compound; space group; theory; remark; energy of mixing from SnAs and SnSb in the Fm-3m structure [meV/atom]
Sn3SbAs2; Immm, No. 71; PET-OMAD-S (machine-learned potential); doubtful: the cell and its end members may not have kept one structure; 20.54